Calculated properties

CuInO4Si (I212121, no. 24) / rev-vdW-DF2 / density of states within about 0.4 eV of the Fermi level 0.504 states/eV per atom
BaRhAgAs2 (I-4m2) / SevenNet-l3i5 (machine-learned potential) / volume 22.4 Å³/atom
InSr2Te5Y (P21, no. 4), fixed Ba2YInTe5 cell / HSE06@PBE / theoretical smallest direct gap 1.361 eV
Al10CoMo (R-3, no. 148), (0001) in-plane biaxial strain of +2.4%, no out-of-plane cell relaxation / WC / density of states within about 0.4 eV of the Fermi level 0.484 states/eV per atom
Ni3O6S (R3, no. 146) / PBEsol (remark: not the ground state) / lowest optical phonon at the zone centre (negative if imaginary) 149.7 cm⁻¹
Sn3Si5C4Ge4 (Pm) / PBEsol / density of states within about 0.4 eV of the Fermi level 0.291 states/eV per atom
Ge7Si3 (R3m, no. 160) / SevenNet-l3i5 (machine-learned potential) / energy of formation 0.01 eV/atom
CaZn2 (P6/mmm, no. 191) / r²SCAN / density of states within about 0.2 eV of the Fermi level 0.624 states/eV per atom / mean Fermi velocity 6.311 10⁵ m/s
AlN3ScY (P3m1, no. 156), +2.4% uniaxial strain parallel to [1-100] / LDA (remark: without LO-TO splitting) / top optical phonon 666 cm-1
B2 ErMg / r²SCAN / net moment 1.46 μB/atom
Mg5S3Se2 (R3m) / LDA / mean electron mass 0.21 m_e
Ba3HfO9Ti2 (Pmm2, no. 25), +0.8% uniaxial strain parallel to [010] / r²SCAN (remark: doubtful) / hole mass (harmonic mean over directions) 1.300 m_e
BaZn2 (Imma, no. 74), under biaxial strain of -2% in the (001) plane / PBE / lattice constant a 4.467 Å / lattice constant b 7.611 Å / lattice constant c 10.03 Å / density 5.223 g/cm³ / mean distance to the nearest neighbour 2.876 Å / shortest distance from Ba to its first shell of neighbours 3.549 Å
GeMgO2 (P4mm, no. 99) / vdW-DF-cx / energy of formation -1.76 eV/atom
Hg2STe (P3m1) / Stillinger-Weber (force field) / volume 29.0 Å³/atom
C2TaZr (R-3m, no. 166) / LDA (remark: doubtful: it includes the strain energy of another functional's geometry) / energy of formation -0.89 eV/atom